Formula, Space group, Theory, Unscreened intraband plasma energy [eV], Lowest principal unscreened plasma frequency [eV], ħω of the lowest plasmon [eV], Localised surface plasmon Q factor (−ε1/ε2) for 633 nm light, Solar absorptance at zero transmittance [%], Luminous transmittance of a 10 nm thick film [%]
NiPd2Te4, "C2/m, monoclinic", r2SCAN meta-GGA, 4.41, 3.89, 17.78, 0.78, 29, 29